Simulation summary

| Compound | Symmetry | Case | Theory | Remark | Result |
|---|---|---|---|---|---|
| Ba2ZrMnO6 | Fm-3m | - | PBEsol+DMFT | not the ground state | long-time d-shell moment in the paramagnet (maximum over sites) 2.971 μB; instantaneous d-shell moment (maximum over sites) 3.171 μB |
| Fe2IrAl3 | P4/mmm, No. 123 | - | PBEsol+DMFT | - | long-time d-shell moment in the paramagnet (maximum over sites) 0.506 μB; instantaneous d-shell moment (maximum over sites) 1.690 μB; quasiparticle mass enhancement 1.621 |
| Hf2FeIr | P4/mmm, No. 123 | - | PBEsol+DMFT | - | long-time d-shell moment in the paramagnet (maximum over sites) 0.870 μB; instantaneous d-shell moment (maximum over sites) 1.847 μB |
| TiGa2Al3 | P-4m2, No. 115 | - | PBEsol+DMFT | - | long-time d-shell moment in the paramagnet (maximum over sites) 0.106 μB; instantaneous d-shell moment (maximum over sites) 1.664 μB; quasiparticle mass enhancement 1.070 |
| Sr3Cu2Fe2As4 | P-3m1 | La substituting for Sr (next to 6 As and 6 Cu), 1 in 9 | PBEsol+DMFT | - | long-time d-shell moment in the paramagnet (maximum over sites) 1.954 μB; instantaneous d-shell moment (maximum over sites) 2.426 μB |
| Ti2NbMn3 | P4/mmm, No. 123 | neutral missing Mn atom (next to 8 Ti), 24-atom simulation cell | PBEsol+DMFT | - | long-time d-shell moment in the paramagnet (maximum over sites) 1.563 μB; instantaneous d-shell moment (maximum over sites) 2.473 μB |
| Fe2Co3Pd2 | C2/m | - | PBEsol+DMFT | - | long-time d-shell moment in the paramagnet (maximum over sites) 2.291 μB; instantaneous d-shell moment (maximum over sites) 2.634 μB |
| Zr5TiN6 | P-3m1 | neutral O interstitial, 36-atom cell | PBEsol+DMFT | - | long-time d-shell moment in the paramagnet (maximum over sites) 0.099 μB; instantaneous d-shell moment (maximum over sites) 1.427 μB |
| Mg2GeO4 | Fd-3m | Cu substituting for Ge, 12.5% Cu | PBEsol+DMFT | - | long-time d-shell moment in the paramagnet (maximum over sites) 1.100 μB; instantaneous d-shell moment (maximum over sites) 1.298 μB |
| Ti2Co4GaAl | P4/mmm, No. 123 | - | PBEsol+DMFT | - | long-time d-shell moment in the paramagnet (maximum over sites) 0.366 μB; instantaneous d-shell moment (maximum over sites) 1.582 μB |
| wolframite-type FeMoO4 | - | - | PBEsol+DMFT | - | long-time d-shell moment in the paramagnet (maximum over sites) 3.732 μB; instantaneous d-shell moment (maximum over sites) 3.777 μB |
| (0001)-oriented Sc2Pd2Sn surface | R-3m, No. 166 | film 4.9 angstroms in thickness | PBEsol+DMFT | - | long-time d-shell moment in the paramagnet (maximum over sites) 0.000 μB; instantaneous d-shell moment (maximum over sites) 0.730 μB; quasiparticle mass enhancement 1.003 |